Task: estimate the rev-vdW-DF2 result for CHOH adsorbed on Ru(0001) precovered with 1.3 cod per nm² (1.59 nm² cell, cod: 1,5-cyclooctadiene) (remark: an adsorbed state may be short-lived).
Answer: minimum adsorbate–surface C–Ru distance 2.06 Å, minimum adsorbate–surface O–Ru distance 2.24 Å, d(C–H) in the adsorbate 1.10 Å, d(C–O) in the adsorbate 1.49 Å and d(O–H) in the adsorbate 0.98 Å

Q: What does HSE06 ΔSCF on r2SCAN geometries give for an In atom (with a share of the trapped electrons; neighbours O at 2.17, 2.20, 2.25 and 2.27 Å; nearest metal In at 2.98 Å; 1.91 Å from the defect) at an O vacancy holding one H (charge -1; as H on metal; the missing O was bonded to 4 In; nearest metals In at 1.7 Å, In at 1.9 Å, In at 2.6 Å, In at 2.6 Å and In at 4.0 Å) in a-InGaZnO (In:Ga:Zn = 10:1:1) (remark: not checked against measurements; a learned potential made the glass; it may ionize in a larger cell; metals trap two of the electrons, and in HSE06 such forms are almost never as stable as charge +1; without the cell's charged background, about 0.2 eV higher per unit of positive charge)?
A: The In 3d core-level shift (CLS) from the mean In binding energy in the pristine film is -0.13 eV.

Task: estimate the HSE06+D3(BJ) result for the sulfur-vacancy–nitrogen complex near the interface of amorphous-HfO$_2$-capped monolayer WS$_2$ (d = 1.5 Å from interface 1 into ML WS$_2$) (remark: one site in one model; shallow levels aren't counted).
Answer: stable charge q (E$_F$ at the ML WS$_2$ VBM) 1 e and stable charge state with the Fermi level at the conduction band minimum of monolayer WS$_2$ -1 e

Task: estimate the r2SCAN+rVV10 result for one Ne atom in vitreous HfAl$_2$O$_5$ (most stable site in a single supercell, center 2.25 Å from the nearest unperturbed host atom, shortest guest–host distance d(Ne–O) = 2.41 Å, static) (remark: a learned potential made the glass).
Answer: harmonic wavenumber ν̃ of the highest-frequency guest mode in a rigid glass matrix 270 cm^-1, 2nd highest harmonic normal-mode frequency of the gas species with the glass network fixed 200 cm^-1 and 3rd largest harmonic wavenumber of the guest species with the host immobilized 130 cm^-1

Q: What does r2SCAN give for an O atom (bonded to 2 In and 2 Ga; 3.63 Å from the defect) at an O vacancy holding one H (charge -1; as H on metal; the missing O was bonded to 2 In and 1 Ga; nearest metals Ga at 1.5 Å, In at 2.0 Å, In at 2.6 Å, In at 3.2 Å and Ga at 3.2 Å) in amorphous indium-gallium oxide (2:1 In:Ga) (remark: not checked against measurements; a learned potential made the glass; it may ionize in a larger cell; metals trap two of the electrons, and in HSE06 such forms are almost never as stable as charge +1; without the cell's charged background, about 0.2 eV higher per unit of positive charge; with the core hole its sign may differ)?
A: The initial-state contribution to the O 1s binding energy shift from the average over O atoms in the defect-free film is 0.16 eV and the initial-state O 1s core-level binding energy shift relative to the same atom in the defect-free structure is -0.23 eV.

Task: estimate the ωB97M-V//ωB97X-D3(BJ) result for the gas-phase dissociative ionization e⁻ + Nb(tBu)Cl4 → Nb(tBu)Cl3 + Cl⁺ + 2 e⁻ (remark: not checked against measurements).
Answer: thermochemical threshold at 0 K 15.76 eV

Q: What does PBEsol on r2SCAN geometries give for Pd diffusing by the vacancy mechanism in intermetallic OsAl (Pm-3m, No. 221) (substituting for Al, as a complex with a vacant Al site) (remark: not checked against measurements; a lower, disordered structure isn't counted; an upper bound; activation energies built on it missed their lab check)?
A: The 3D migration barrier is 4.14 eV and the energy of the highest solute–vacancy exchange transition state above the lowest-energy solute–vacancy pair is 1.28 eV.

Task: estimate the PBE0-D3(BJ)//ωB97X-D3(BJ) result for an intermediate of the gas-phase oxidative addition Ir(C2H4)Cp + CH4 → IrH(C2H4)(CH3)Cp (on the singlet surface, new bonds made with the old ones still present) (remark: not checked against measurements).
Answer: enthalpy at 298 K with respect to the infinitely separated reactants -31.3 kJ/mol

Q: What does r2SCAN on HSE06 geometries give for a defect pair of a F-on-N substitution and a P-on-N substitution in hexagonal gallium nitride (charge +1, spin 1/2, about C1 symmetry, nucleus: Ga with 3 N at 1.94 Å and 1 P at 2.25 Å, 3.6 Å from the atom with the most spin) (remark: this charge is never the stable one; the isotropic part lacks core polarization; in a test radical the isotropic part was over 25% off the all-electron value)?
A: The Fermi contact term for ⁶⁹Ga is 43.3 MHz and the dipolar hyperfine coupling T(⁶⁹Ga) (A∥ = A$_{iso}$ + 2T) is 2.72 MHz.

Task: estimate the HSE06 on r2SCAN geometries result for an O atom (bonded to 4 Zn at 1.90 to 2.02 Å) in a-InGaZnO (In:Ga:Zn = 1:1:2) (defect-free quenched configuration #8) (remark: such values missed their lab check; a learned potential made the glass).
Answer: C_Q (e²qQ/h) of ¹⁷O 3.24 MHz

Q: What does r2SCAN on HSE06 geometries give for a defect pair of an Y-on-Hf substitution and a Zr-on-Hf substitution in monoclinic hafnium oxide (P2$_1$/c, No. 14) (charge 0, spin 1/2, about C1 symmetry, nucleus: Zr with 7 O at 1.99 to 2.26 Å, part of the defect, 3.72 Å from the atom with the most spin)?
A: The N↑ − N↓ in the atom's Voronoi cell is -0.002 electrons.

Q: What does PW6B95-D3(BJ)//ωB97X-D3(BJ) give for the product complex of the gas-phase ligand exchange TiH(N(CH3)2)2Cl + SiH4 → TiH2(N(CH3)2)2 + SiH3Cl (multiplicity: singlet) (remark: not checked against measurements)?
A: The enthalpy at 298 K with respect to the infinitely separated reactants is 78.0 kJ/mol.

Task: estimate the r2SCAN ΔSCF result for a defect pair of a Na-on-Zn substitution and a missing Zn atom in sphalerite (zinc sulfide) (charge -1, atom: Zn with 4 S at 2.30 to 2.41 Å and 1 Na at 2.97 Å, 3.0 Å from the defect) (remark: such values missed their lab check, which had only other elements).
Answer: Zn 2p core-level binding energy shift from the defect-free crystal -0.69 eV, initial-state contribution to the Zn 2p core-level shift relative to the perfect crystal -0.65 eV and final-state term of the Zn 2p CLS (referenced to the defect-free bulk) -0.04 eV

Task: estimate the RPBE//rev-vdW-DF2 result for the dissociation of adsorbed HCOOH into adsorbed HCO and adsorbed OH on Rh(111) bearing 1.9 acetylacetonate ligands per nm² (1.57 nm² cell, acac: acetylacetonate) (remark: any barrier to entering the layer is left out).
Answer: transition-state energy referenced to the vapour-phase reactant 0.75 eV

Task: estimate the harmonic transition-state theory on optB88-vdW//rev-vdW-DF2 result for the reaction cyclo[CCCH2CH2CCHCH2CH]* + O* → cyclo[CCCH2CH2CCCH2CH]* + OH* on Ir(100) (remark: the same calculation in rev-vdW-DF2 missed its lab check on barriers).
Answer: lg(k$_f$/s⁻¹) at 200 °C, site-normalised, unit coverages 1.1, lg(k$_f$/s⁻¹) at 300 °C, site-normalised, unit coverages 3.2, lg(k$_f$/s⁻¹) at 400 °C, site-normalised, unit coverages 4.8 and log10(k$_{rev}$/s⁻¹) at 300 °C, per site at unit coverages -1.3

Task: estimate the r2SCAN+rVV10 result for the band of the rock of CH3 bonded to Si (the 3rd highest in wavenumber of 3 such; one mode per cell) at the reacting site after the step Ge-H* + SiMe3(NMe2) → Ge-SiMe3* + HNMe2 on Ge(111), with one H on each top Ge atom (1.2 nm² cell) (remark: the product may have lower forms).
Answer: harmonic frequency 683 cm^-1 and harmonic wavenumber after deuteration (H → D) 512 cm^-1

Q: What does r2SCAN with a full core hole give for an O atom (neighbours Zn at 1.92 Å (which has 5 O), Zn at 1.93 Å (4 O), Zn at 1.95 Å (4 O), Zn at 2.06 Å (5 O)) in amorphous indium-zinc oxide (1:5 In:Zn) (quenched sample no. 1, free of defects, convolved with a 1 eV broadening function, energies calibrated on the observed peak of ZnO) (remark: such values missed their lab check; a learned potential made the glass)?
A: The oxygen K-edge photoabsorption onset (defined by σ reaching 0.25 Mb) is 532.51 eV, the center of gravity of the O K-edge absorption from 528 to 548 eV is 538.80 eV, the O K-edge XAS peak position (1st of 3 peaks) is 536.0 eV, the O K-edge absorption peak energy (2nd of 3 peaks) is 538.8 eV and the O K-edge absorption peak energy (3rd of 3 peaks) is 543.2 eV.

Q: What does HSE06 ΔSCF on HSE06+D3(BJ) geometries give for an O atom (bonded to 3 Hf at 2.03 to 2.18 Å; 2.7 Å from the defect's centre; 6.3 Å into the amorphous HfO2 from the other interface) at interstitial H (charge -1; 6.6 Å into the amorphous HfO2 from the interface) in a stack of amorphous HfO$_2$ on single-layer WSe$_2$ (remark: atoms' shifts narrowly missed their lab check; one small model of the interface; includes a wider rearrangement of the stack)?
A: The core-level shift (CLS) of O 1s from its mean binding energy inside the pristine (defect-free) amorphous HfO$_2$ is -0.11 eV.

Q: What does r2SCAN+rVV10 give for ZrO$_2$:Se in the polar Pca21 orthorhombic phase, 6.25% anion-site substitution (zero stress, Zr$_{32}$O$_{60}$Se$_4$ supercell, homogeneous polarization switching via the tetragonal phase) (remark: the tetragonal structure is no minimum here, so the path may pass by others)?
A: The cell volume per cation at the saddle point is 37.00 Å^3 and the calculated energy band gap (at the transition state) is 2.29 eV.

Task: estimate the PBEsol on r2SCAN geometries result for substitutional Ta on the Ti site in amorphous Ti$_{38}$B$_{25}$N$_{37}$ (mean across local environments, one per site) (remark: not checked against measurements; a learned potential made the glass).
Answer: substitution energy relative to bulk Ta and bulk Ti 1.09 eV

Task: estimate the rev-vdW-DF2 result for an ordered monolayer of the phosphonic acid C18H39O3P (R-PO(OH)2 → RPO3H* + ½ H2, R = octadecyl) on clean titanium (0001) surface (surface density 3.85 molecules per nm², 2 in each cell) (remark: not checked against measurements; r2SCAN+rVV10's magnetism here may be an artefact).
Answer: surface work function prior to functionalisation 4.58 eV

Q: What does PBEsol on HSE06 geometries give for a defect pair of a substitutional Te impurity and F in an interstitial position in diamond cubic silicon (charge 0, spin 1/2, about C3v symmetry, nucleus: Te with 4 Si at 2.61 to 2.90 Å, part of the defect, 2.61 Å from the atom with the most spin) (remark: the cell is far too small for this state; sensitive to the k-mesh)?
A: The N↑ − N↓ in the atom's Voronoi cell is 0.031 electrons.

Q: What does LAK on r2SCAN geometries give for an O atom (bonded to 1 In, 1 Ga and 1 Zn; 2.73 Å from the defect) at an O vacancy holding one H (charge -1; as H on metal; the missing O was bonded to 1 In, 1 Ga and 2 Zn; nearest metals Zn at 1.6 Å, Zn at 1.8 Å, Ga at 2.2 Å, In at 2.3 Å and Zn at 2.6 Å) in a-InGaZnO (In:Ga:Zn = 1:3:6) (remark: such values missed their lab check; a learned potential made the glass; it may ionize in a larger cell; metals trap two of the electrons, and in HSE06 such forms are almost never as stable as charge +1)?
A: The C_Q (e²qQ/h) of ¹⁷O is 5.36 MHz.

Task: estimate the PBEsol ΔSCF on r2SCAN+rVV10 geometries result for a C atom (in C2H6Ga; bonded to 3 H and Ga, and to Al of the surface) of reacted GaMe3 (split into C2H6Ga (on Al and F) and CH3 (on Al)) on (0001) surface of AlN with three fluorine atoms for every four outermost aluminum atoms (at a coverage of 1.00/nm²) (remark: not checked against measurements; the slab has an unscreened polarization field; other products may be lower).
Answer: ΔBE(C 1s) vs. C bonded to 3 H and Ga in GaMe3(g) 0.84 eV

Q: What does rev-vdW-DF2 on r2SCAN+rVV10 geometries give for the reaction Si-OH + CH3OH → Si-OCH3 + H2O of one molecule with one Si-OH bond in amorphous SiO2 with one OH group to six Si (modelled as Si36O75H6) (at one 1.62 Å bond picked for a low product, with the attacked Si bonded to 4 O, and the leaving O to 1 H and 1 Si at an angle of 115° to the bond) (remark: not checked against measurements; the glass is a bond-switching model)?
A: The pre-reaction complex (PRC) formation energy from the free gas molecule and the empty glass host is -0.60 eV.

Q: What does HSE06 on r2SCAN+rVV10 geometries give for wz-AlN:Mg,Ti with 16.7% Mg and 16.7% Ti as percentages of all cation sites (Al$_{32}$Mg$_8$Ti$_8$N$_{48}$ SQS (one configuration), (0001) film strained biaxially by -1%, homogeneous +P to -P or reverse switching through the layered hexagonal structure) (remark: not checked against measurements)?
A: The barrier height for polarization switching is 326.7 meV per formula unit.

Q: What does r2SCAN+rVV10 on rev-vdW-DF2 geometries give for an ordered monolayer of the amine C6H7N (R-NH2 → RNH2*, R = phenyl) on bare tetragonal SrTiO3(001), TiO2-ended (surface density 4.95 molecules per nm², 3 in each cell) (remark: this kind of calculation missed its lab check; such changes were mostly too negative; not every molecule is bonded to the surface)?
A: The Φ$_{coated}$ − Φ$_{uncoated}$ (step in E$_{vac}$ at zero band bending) is -1.46 eV.

Task: estimate the r2SCAN result for an O atom (bonded to 1 In and 3 Zn; 3.32 Å from the defect) at interstitial H (charge +1; as a hydroxyl; nearest metals In at 2.4 Å, Zn at 2.4 Å, In at 2.7 Å, Zn at 2.7 Å and In at 2.7 Å) in amorphous indium-zinc oxide (1:1 In:Zn) (remark: such values missed their lab check; a learned potential made the glass).
Answer: C_Q (e²qQ/h) of ¹⁷O 2.11 MHz and η (EFG) 0.80

Task: estimate the LDA result for ferroelectric Pca21-phase HfO$_2$ with uncompensated V_O (3.12% of O sites) (in-plane lattice fixed to that of the (001)-oriented polar phase under -2% biaxial strain, own lowest-energy orientation, Hf$_{32}$O$_{62}$ supercell) (remark: not checked against measurements).
Answer: pseudocubic short-axis length 4.874 Å, intermediate edge length of the pseudocubic cell 5.079 Å and longest pseudocubic lattice constant 5.192 Å

Q: What does HSE06 give for Ag in an interstitial position in α-alumina (charge 0, spin 1/2, about C3 symmetry, nucleus: O with 4 Al at 1.78 to 2.10 Å, 1.78 Å from the atom with the most spin, mean of 3 alike) (remark: this charge is never the stable one)?
A: The N$_p$↑ − N$_p$↓ in the atom's PAW sphere is 0.012 electrons.

Task: estimate the PBEsol result for the band of the twist of CH2 bonded to two C (mixed with the bend of CH bonded to two C and Ir; the lower in wavenumber of 2 such; one mode per cell) at the reacting site after the step O-H* + Ir(MeCp)(chd) → O-Ir(chd)* + MeCpH (chd = 1,3-cyclohexadiene) on α-cristobalite SiO$_2$(101) with a single-silanol density of 4.9 nm⁻² (slab model with a cell area of 1.6 nm²) (remark: not checked against measurements; the product may have lower forms; rough, from few k-points).
Answer: sum of the two in-plane components of the infrared intensity per cell 24 km/mol

Q: What does optB86b-vdW on r2SCAN geometries give for Pt on P's site in MoP (P-6m2) (remark: not checked against measurements)?
A: The solution energy of Pt relative to bulk Pt and bulk P is 2.98 eV.